InGaZnO4 (amorphous), 96 O atoms, melt-quench model no. 2, without defects; r2SCAN (remark: not checked against measurements; a learned potential made the glass); mean O 1s core-level binding-energy shift in the initial-state approximation for the 9 sites coordinated by 2 Ga and 1 Zn, referenced to the mean of all O sites -0.04 eV; mean O 1s core-level binding-energy shift in the initial-state approximation for the 5 sites coordinated by 1 Ga and 2 Zn, referenced to the mean of all O sites -0.16 eV; mean O 1s core-level binding-energy shift in the initial-state approximation for the 6 sites coordinated by 2 In and 1 Ga, referenced to the mean of all O sites -0.13 eV; initial-state ⟨ΔE_B⟩ for O 1s (12 sites coordinated by 2 In, 1 Ga and 1 Zn, relative to ⟨E_B⟩ of all O sites) 0.29 eV; mean O 1s core-level binding-energy shift in the initial-state approximation for the 5 sites coordinated by 2 In and 1 Zn, referenced to the mean of all O sites -0.47 eV; mean initial-state O 1s BE shift of the 3 atoms with 3 In nearest neighbors (vs. the overall O mean) -0.23 eV
amorphous Al2O3 on amorphous InGaZn4O7, model's 9 O atoms bonded to three Zn and one Ga in the amorphous InGaZn4O7 in a stack; PBEsol on HSE06 geometries (remark: atoms' shifts narrowly missed their lab check; one small model of the interface); mean initial-state O 1s BE shift vs. the mean line inside the a-InGaZn4O7 0.06 eV; lowest value of the initial-state O 1s core-level shift (CLS) with the mean line inside the a-InGaZn4O7 layer taken as zero -0.41 eV; highest initial-state O 1s CLS from the average line in the interior of the amorphous InGaZn4O7 0.57 eV